Computed values

| crystal | space group | system | method | remark | result | experiment |
|---|---|---|---|---|---|---|
| S1 Sb4 Se1 Te4 | Pm | 2D sheet, 2 layers | HSE06@PBE | - | calculated band gap 0.66 eV | - |
| Hf1 Se4 V1 | P2/m | 2D sheet, 2 layers | PBE+D3(BJ) | - | work function 5.36 eV | - |
| Mo1 N2 Ti1 | P6_3/mmc | neutral Ti-on-Mo antisite defect (Ti(Mo)), 32-atom cell, from the pure elements | DFT (PBE) | doubtful: it includes the strain energy of another functional's geometry | formation energy -1.84 eV | - |
| MoCoSi | F-43m | Pb substituting for Mo, 1 in 8 | DFT (PBEsol) | - | substitution energy 0.62 eV | - |
| Cd1 Cu2 F8 Zn1 | I422 | - | SevenNet-0 (machine-learned potential) | - | volume 12.0 Å³ per atom | - |
| Mo1 S1 Se3 W1 | P3m1 | neutral Se monovacancy (V(Se)) (site 1 of 3), 24-atom cell | PBE+D3(BJ) | - | mean outward shift of the defect site's first shell of neighbours -0.030 Å; largest shift of a host atom 0.044 Å | - |
| quartz-type germanium(IV) oxide | - | - | DFT (PBE) | - | bulk modulus 38 GPa | bulk modulus 39.1 GPa (quartz structure, isothermal, neutron diffraction compression) |
| Cu2 In1 La1 | - | film, in (110) orientation,, about 7 Å thick, with Pd for the outermost In | revPBE | - | work function 2.61 eV | - |
| GeSiC2 | P-4m2 | Ga substituting for Ge, 1 in 8 | r2SCAN meta-GGA | doubtful | net spin moment of the cell 0.348 μB; largest spin moment on one atom 0.024 μB | - |
| Cd1 Hg1 S1 Se1 | R3m | Te replacing Se (Te(Se)), 1 in 7 | HSE03 | - | calculated widest gap near the Fermi level 0.530 eV; calculated gap between filled and empty levels 0.530 eV | - |
| C1 Hf1 Mo1 N1 | P3m1 | (11-20) surface, 9.0 Å film | DFT (PBEsol) | - | calculated band gap 0.00 eV | - |
| rhombohedral Al4C3 | R-3m | (11-20) surface, 8.3 Å film | PBE+D3(BJ) | doubtful: it includes the strain energy of another functional's geometry | surface energy 2.25 J/m² | - |